| compound | symmetry | functional | result |
|---|---|---|---|
| MoMn2Al5 | #139 | v2-sregTM | net magnetization 0.5 Bohr magnetons per atom |
| CsTlSe | P4/nmm | hybrid DFT (HSE06) | energy at which optical absorption first reaches 10 per micrometre 3.036 eV; reflectance at 589 nm 22.02 %; real part of the complex refractive index at 589 nm 2.740; absorption index k at 589 nm 0.259; real part of the complex refractive index at 193 nm 0.966; absorption index k at 193 nm 1.011 |
| Zr4FeCu3 | #123 | DFT (r2SCAN) | S-wave velocity of the polycrystalline material 2.270 km s⁻¹; Debye temperature derived from elastic moduli 295.0 K |
| cubic NaTaO3 | Pm-3m | DFT (PBEsol) | isotropic shear modulus μ (Hill approximation) 116.6 GPa; modulus of elasticity (Hill average) 294.6 GPa; elastic stiffness constant C11 475.1 GPa; elastic stiffness constant C12 73.69 GPa; elastic stiffness constant C44 79.74 GPa |